Computed values

[RPBE//rev-vdW-DF2] H(ads) on Mo(110) predosed with N to 8.0 atoms per nm², 1.12 nm² cell (remark: the same calculation in rev-vdW-DF2 missed its lab check on clean surfaces): formation energy (against H2(g)) = -0.15 eV, change in adsorption energy from the clean surface (positive if weaker) = 0.43 eV
[rev-vdW-DF2] SiClN(CH3)2 on Si-terminated NiSi2(111) (remark: this method missed its lab check): formation energy (against CH4(g), NH3(g), SiH4(g), HCl(g) and H2(g)) = -0.27 eV
[optB88-vdW//rev-vdW-DF2] BH2/Ru(10-11) (remark: the same calculation in rev-vdW-DF2 missed its lab check): formation energy (against BH3(g) and H2(g)) = -2.45 eV
[RPBE//rev-vdW-DF2] CCHC adsorbed on the Rh(211) surface precovered with 19.7 × 10^14 O atoms/cm², 1.07 nm² cell (remark: the same calculation in rev-vdW-DF2 missed its lab check on clean surfaces; the surface itself rearranges; the layer rearranges into a higher form than its reference, and a lower one may exist; may include a further rebuilding of the surface): formation energy (against CH4(g) and H2(g)) = 6.99 eV, change in adsorption energy from the clean surface (positive if weaker) = 2.54 eV
[HSE06] near-interface oxygen vacancy in a-HfO2/a-InGaZn4O7, 5.5 Å into the amorphous HfO2 from interface 2, at a site bonded to 4 Hf, Fermi level at the VBM of amorphous InGaZn4O7, against O2 molecules (remark: one site in one model; not checked against measurements): formation energy (charge 0) = 6.05 eV
[r²SCAN+rVV10//rev-vdW-DF2] chain-C6 adsorbed on Co/Si-terminated CoSi(100), chain-C6: a chain of bare carbon atoms (remark: the same calculation in rev-vdW-DF2 missed its lab check; the slab's lower magnetic state isn't used): formation energy (against CH4(g) and H2(g)) = 12.55 eV
[HISS] single F-for-O substitution in a low-density model of amorphous InGaZnO4 at 4.75 g/cm³, at an O site originally bonded to Ga at 1.82 Å, In at 2.15 Å, In at 2.16 Å, Fermi level at the conduction band minimum, against ½F2 and ½O2 (remark: a learned potential made the glass; not checked against measurements; one site in one model): formation energy (charge +1) = -0.21 eV
[optB88-vdW//rev-vdW-DF2] NH2NH/W(110) (remark: the same calculation in rev-vdW-DF2 missed its lab check): formation energy (against NH3(g) and H2(g)) = -0.54 eV
[optB88-vdW//rev-vdW-DF2] Mo(NH3)Cl4/β-Mo2N(001) (mixed Mo/N termination) (remark: the same calculation in rev-vdW-DF2 missed its lab check): formation energy (against Mo(s), HCl(g), NH3(g) and H2(g)) = -7.81 eV
[RPBE//rev-vdW-DF2] ring-C6 adsorbed on Al-terminated RuAl(100), ring-C6: a ring of bare carbon atoms (remark: the same calculation in rev-vdW-DF2 missed its lab check): formation energy (against CH4(g) and H2(g)) = 14.61 eV
[optB88-vdW//rev-vdW-DF2] Al(CH3CH(CH2)CH3)2 adsorbed on Al-terminated θ-CuAl2(001) (remark: the same calculation in rev-vdW-DF2 missed its lab check): formation energy (against Al(s), CH4(g) and H2(g)) = 3.98 eV
[rev-vdW-DF2] BHOC(CF3)(CHC(CF3)(O)) adsorbate on Ir(111) (remark: this method missed its lab check; some starts fell apart, so it may be short-lived): formation energy (against BH3(g), H2O(g), CH4(g), HF(g) and H2(g)) = 6.22 eV